Simulation summary

HfTiCN (R3m, No. 160) was studied in PET-OMAD-S (machine-learned potential), where its formation energy equals -1.49 eV/atom.

Li2AuAsS4 (P-42m, No. 111) was studied in DFT-LDA, where its formation energy equals -0.57 eV/atom.

RbBiRu2O6 (P4/mmm) was studied in MACE-MPA-0 (machine-learned potential), where its formation energy equals -1.18 eV/atom.

Within PBE+D3(BJ), SnCuO2 (P4mm) is found to have a formation energy of -0.82 eV/atom.

Within PET-OMat-S (machine-learned potential), Pb3In (Fm-3m, No. 225) is found to have a formation energy of 0.01 eV/atom.

NaYZr2O6 (Amm2) (started as Cm) was studied in MACE-MPA-0 (machine-learned potential), where its formation energy equals -3.19 eV/atom.

Within SevenNet-0 (machine-learned potential), VW2Si6 (Fmmm, No. 69) is found to have a formation energy of -0.44 eV/atom.

Within PBE+D3(BJ), ordered Mg0.2Zn0.8O (R3m, No. 160) (remark: doubtful: it includes the strain energy of another functional's geometry) is found to have a formation energy of -1.66 eV/atom.

Within MACE-MPA-0 (machine-learned potential), Cu3Rh (R-3m) is found to have a formation energy of 0.04 eV/atom.

AgAu4Sn (P-6m2) was studied in BLYP, where its formation energy equals 0.01 eV/atom.

Within PET-OMAD-S (machine-learned potential), B5P3As2 (R3m, No. 160) is found to have a formation energy of -0.25 eV/atom.

ordered Ga0.5In0.5N (R-3m, No. 166) was studied in DFT (PBE), where its formation energy equals 0.21 eV/atom.

CdSnSeTe (P4/nmm, No. 129) was studied in rev-vdW-DF2, where its formation energy equals -0.37 eV/atom.

PbSiC2 (P3m1) was studied in r2SCAN meta-GGA (remark: doubtful: it includes the strain energy of another functional's geometry), where its formation energy equals 0.79 eV/atom.

Within DFT-LDA, GeSiN2O (Cc, No. 9) is found to have a formation energy of -1.42 eV/atom.

PbK2GeO4 (C2, No. 5) was studied in r2SCAN meta-GGA, where its formation energy equals -1.73 eV/atom.

Within MACE-MPA-0 (machine-learned potential), NiPtFe3 (P4mm, No. 99) is found to have a formation energy of -0.07 eV/atom.

Within r2SCAN+rVV10, Ge2V2Te5 (P3m1) (remark: doubtful: it includes the strain energy of another functional's geometry) is found to have a formation energy of -0.24 eV/atom.

Mg6TeS2Se3 (C2, No. 5) was studied in DFT (PBEsol), where its formation energy equals -1.20 eV/atom.

AlGaInSb3 (P63mc, No. 186) was studied in PET-OMat-S (machine-learned potential), where its formation energy equals -0.11 eV/atom.

Pb2ZrTiO6 (P4mm) was studied in RPBE (remark: doubtful: it includes the strain energy of another functional's geometry), where its formation energy equals -2.21 eV/atom.

Pt5Y (P6/mmm, No. 191) was studied in MACE-MPA-0 (machine-learned potential), where its formation energy equals -0.68 eV/atom.

Within PET-OMat-S (machine-learned potential), ZrTlAlAs2 (P-4m2) is found to have a formation energy of -0.25 eV/atom.

Pb3ZrTi2O9 (Cmmm) was studied in r2SCAN meta-GGA, where its formation energy equals -2.61 eV/atom.